bare Mo(110) slab, surface Mo atom (bonded to 10 Mo, and to I of the adsorbate; 0.1 Å above the adsorbate-free surface's top heavy atom; one of 3 alike) beside intact adsorbed EtI, coverage 0.89 per nm²
functional: r²SCAN ΔSCF on r²SCAN+rVV10 geometries
remark: its lab check passed, but had no case like this; at best metastable, as a reacted form is lower
core-level Mo 3d5/2 binding energy (from the Fermi level, calibrated to one measured line): 227.72 eV
core-level Mo 3d5/2 binding-energy shift (relative to the substrate's own line): -0.17 eV
initial-state part of the Mo 3d5/2 shift (relative to the substrate's own line): -0.05 eV
final-state (screening) part of the Mo 3d5/2 shift (relative to the substrate's own line): -0.12 eV